Crystal & Space group & Functional & Cs-site bond length averaged over the 10 nearest neighbours [Å] \\
\hline
CsNaZnO$_2$ & C2/c, no. 15 & HSE06 & 3.201 \\